First-principles data

| Compound | Symmetry | Case | Method | Result |
|---|---|---|---|---|
| Sn2GeSi9 | P3m1, #156 | +1.2% uniaxial strain along [0001] | DFT (PBEsol) | lowest optical phonon at the zone centre (negative if imaginary) 38.30 cm⁻¹ |
| Pb2TeCl2 | R-3m, #166 | - | rVV10 | lowest optical phonon at the zone centre (negative if imaginary) 41.00 cm⁻¹ |
| KTiF5 | Immm, #71 | - | SevenNet-0 (machine-learned potential) | lowest optical phonon at the zone centre (negative if imaginary) -52.98 cm⁻¹ |
| Ag2AuGaF6 | C2/m | - | PET-MAD-S 1.6 (machine-learned potential) | lowest optical phonon at the zone centre (negative if imaginary) 46.93 cm⁻¹ |
| Sc3BiSeTe5 | Cm, #8 | +1% biaxial strain in the (100) plane | rVV10 | lowest optical phonon at the zone centre (negative if imaginary) 41.17 cm⁻¹ |
| CuCdScS3 | Cm, #8 | on the lattice of CuCdGaS3 | r2SCAN meta-GGA | lowest optical phonon at the zone centre (negative if imaginary) 35.19 cm⁻¹ |
| ZrNbGe2Sb2 | P4mm, #99 | -1% biaxial strain in the (001) plane | MACE-MPA-0 (machine-learned potential) | lowest optical phonon at the zone centre (negative if imaginary) 102.7 cm⁻¹ |
| ZnO | F-43m | -0.8% uniaxial strain along [110] | HSE06 hybrid DFT | lowest optical phonon at the zone centre (negative if imaginary) 387.2 cm⁻¹ |
| LiCa2PSe | P4/mmm, #123 | -1.5% biaxial strain in the (001) plane | DFT (PBEsol) | lowest optical phonon at the zone centre (negative if imaginary) -79.60 cm⁻¹ |
| InSiS3 | P-31m, #162 | -0.5% biaxial strain in the (0001) plane | PET-MAD-S 1.6+D3(BJ) (machine-learned potential) | lowest optical phonon at the zone centre (negative if imaginary) 60.33 cm⁻¹ |
| PbSnO3 (lead metastannate) | R-3, #148 | on the lattice of CdSnO3 | r2SCAN meta-GGA | lowest optical phonon at the zone centre (negative if imaginary) 103.8 cm⁻¹ |
| cubic perovskite strontium ferrate(IV) | - | - | HSE06 hybrid DFT | lowest optical phonon at the zone centre (negative if imaginary) 161.9 cm⁻¹ |
| V3Mo2Ru | P4/mmm | - | DFT (PBEsol) | lowest optical phonon at the zone centre (negative if imaginary) 100.0 cm⁻¹; resistivity from phonons at 300 K (in the basal plane) 9.322 μΩ cm; resistivity from phonons at 300 K (along c) 13.24 μΩ cm; electron-phonon coupling constant λ 0.433; electrons' mean free path at 300 K 8.394 nm |
| Cd4Hg2STe5 | P3m1, #156 | -1% biaxial strain in the (0001) plane | Stillinger-Weber (force field) | lowest optical phonon at the zone centre (negative if imaginary) 23.34 cm⁻¹ |
| ZnPd3 | I4/mmm, #139 | - | DFT (PBEsol) | lowest optical phonon at the zone centre (negative if imaginary) 134.7 cm⁻¹ |
| Si3C | Imm2, #44 | -4.5% biaxial strain in the (001) plane, other dimensions held | CHGNet 0.3.0 (machine-learned potential) | lowest optical phonon at the zone centre (negative if imaginary) 61.10 cm⁻¹ |
| InAl4SbAs4 | R3m | - | DFT-LDA | lowest optical phonon at the zone centre (negative if imaginary) 37.93 cm⁻¹ |
| AuNiIn | F-43m, #216 | on the lattice of AuAgIn | r2SCAN meta-GGA | lowest optical phonon at the zone centre (negative if imaginary) 52.60 cm⁻¹ |
| wurtzite-derived Zn2PN3 | - | - | DFT (PBEsol) | lowest optical phonon at the zone centre (negative if imaginary) 127.5 cm⁻¹; mean electronic relative permittivity 5.462; long-wavelength refractive index (mean over directions) 2.337 |
| A15 vanadium-gallium | - | +1.5% biaxial strain in the (001) plane | HSE06 hybrid DFT | lowest optical phonon at the zone centre (negative if imaginary) -120.8 cm⁻¹ |
| SnTiSe2Te2 | P3m1 | - | HSE06+D3(BJ) | lowest optical phonon at the zone centre (negative if imaginary) 28.64 cm⁻¹ |
| In2Te3 (indium(III) telluride) | P2_1/m, #11 | on the lattice of Sc2Te3 | SevenNet-0 (machine-learned potential) | lowest optical phonon at the zone centre (negative if imaginary) 17.42 cm⁻¹ |
| Ti3HfCN3 | P4/mmm, #123 | - | HSE06 hybrid DFT | lowest optical phonon at the zone centre (negative if imaginary) 206.2 cm⁻¹ |
| SrBiAsO6 | P312, #149 | +2.4% biaxial strain in the (0001) plane | r2SCAN meta-GGA | lowest optical phonon at the zone centre (negative if imaginary) 113.3 cm⁻¹ |